{"formula": "single layer of NbOI2-type NbOBr2", "case": "at +2% strain along the metal-oxygen chain axis with the other axis held, in a form with no polar shift, on the polar form's lattice", "xc": "DFT-LDA", "remark": "not checked against measurements", "E − E_polar [meV per 8-atom cell]": 43.54}
{"formula": "NbOI2-type monolayer of NbOClBr (Cl above, Br below)", "case": "in a form with the cell's two metals shifted opposite ways, on its own relaxed lattice", "xc": "DFT (PBEsol)", "remark": "not checked against measurements", "E − E_polar [meV per 8-atom cell]": 3.64}
{"formula": "NbOI2-type monolayer of NbOFCl (F above, Cl below)", "case": "nonpolar reference, at the polar phase's lattice", "xc": "HSE06 on r2SCAN+rVV10 geometries", "remark": "not checked against measurements", "E − E_polar [meV per 8-atom cell]": 33.24}
{"formula": "an NbOI2-type monolayer of NbOClI (Cl above, I below)", "case": "in a form with no polar shift, on the polar form's lattice", "xc": "DFT (r2SCAN)", "remark": "not checked against measurements", "E − E_polar [meV per 8-atom cell]": 44.66}
{"formula": "single layer of NbOI2-type HfOF2", "case": "nonpolar reference, fully relaxed", "xc": "r2SCAN+rVV10", "remark": "not checked against measurements; it has no polar well", "E − E_polar [meV per 8-atom cell]": 0.0}